First-principles data

r2SCAN molecular dynamics predicts that one impact of a neutral 25 eV H atom on W(110) without adsorbates (at normal incidence, aiming point 0.1 Å from the highest W atom, line of incidence 0.10 Å from surface W and 1.48 Å from W at a depth of 2.1 Å, substrate at 0 K) (remark: not checked against measurements; one trajectory, not a mean; leaves out the loss to the electrons, which may be larger) has a number of the slab's bonds left broken of 0.00.
r2SCAN molecular dynamics gives one impact of a neutral 14.3 eV Xe atom on bare Pt(111) (incident at 45° from the normal, on a line that passes 0.88 Å from Pt at the top and 1.29 Å from Pt at the top, slab at 0 K) (remark: not checked against measurements; one trajectory, not a mean) a number of the slab's bonds left broken of 0.00.
r2SCAN molecular dynamics gives one impact of a neutral 25 eV H atom on pristine (-111) facet of m-HfO2 (incident along the normal, aimed at a point 0.1 Å from the highest Hf atom, on a line that passes 1.69 Å from O at the top and 0.10 Å from Hf 0.9 Å below the top, slab at 0 K) (remark: not checked against measurements; one trajectory, not a mean) a number of the slab's bonds left broken of 0.00.
r2SCAN molecular dynamics gives one impact of a neutral 14 eV Ar atom on graphite(0001) (incident at 60° from the normal, on a line that passes 1.79 Å from C at the top and 1.37 Å from C at the top, slab at 0 K) (remark: not checked against measurements; one trajectory, not a mean) a number of the slab's bonds left broken of 0.00.
r2SCAN molecular dynamics predicts that one impact of a neutral 25 eV H atom on Cu(111) without adsorbates (at normal incidence, aiming point 0.1 Å from the highest Cu atom, line of incidence 0.10 Å from surface Cu and 1.36 Å from Cu at a depth of 2.1 Å, substrate at 0 K) (remark: not checked against measurements; the pseudopotentials make the closest collision's repulsion too high; one trajectory, not a mean; leaves out the loss to the electrons, which may be larger) has a number of the slab's bonds left broken of 0.00.
r2SCAN molecular dynamics gives one impact of a neutral 25 eV Ar atom on rearranged form of amorphous SiO2 with F (incident along the normal, on a line that passes 0.56 Å from F 1.4 Å below the top and 0.92 Å from Si 2.3 Å below the top, slab at 0 K) (remark: not checked against measurements; one trajectory, not a mean; a learned potential made the glass) a number of the slab's bonds left broken (between the atoms that remain, after relaxing) of 1 and a number of new bonds in the slab (between the atoms that remain, after relaxing) of 2.
r2SCAN molecular dynamics predicts that one impact of a neutral 50 eV Ar atom on bare Si(100), with buckled dimers (p(2×2)) (incident at 75° from the normal, on a line that passes 1.56 Å from Si at the top and 1.55 Å from Si 0.7 Å below the top, slab at 0 K) (remark: not checked against measurements; one trajectory, not a mean) has a number of the slab's bonds left broken (between the atoms that remain, after relaxing) of 0.00.
r2SCAN molecular dynamics predicts that one impact of a neutral 5 eV H atom on Mo(110) without adsorbates (incident along the normal, on a line that passes 0.87 Å from Mo at the top and 0.84 Å from Mo 2.1 Å below the top, slab at 0 K) (remark: not checked against measurements; one trajectory, not a mean; leaves out the loss to the electrons, which may be larger) has a number of the slab's bonds left broken of 0.00.